Compound & Space group & Method & Volume [Å^3/atom] \\
\hline
YHf2Ta6N10 & Pm, no. 6 & PBEsol & 11.6 \\
Zr7MnPt8Sn8 & F-43m, no. 216 & r²SCAN & 21.5 \\
Cs2Hg & P-3m1, no. 164 & r2SCAN+rVV10 & 69.9 \\
Sm18Si4As17 & P-3m1, no. 164 & r²SCAN & 25.6 \\
Ba3Te2O7 & C2/c, no. 15 & r²SCAN & 18.0 \\
ZrTc4Ge2 & R-3m, no. 166 & r²SCAN & 16.0 \\
lambda-PrBO3 & - & r²SCAN & 12.0 \\
Hf3Os2Sn2 & I4/mmm, no. 139 & r²SCAN & 20.4 \\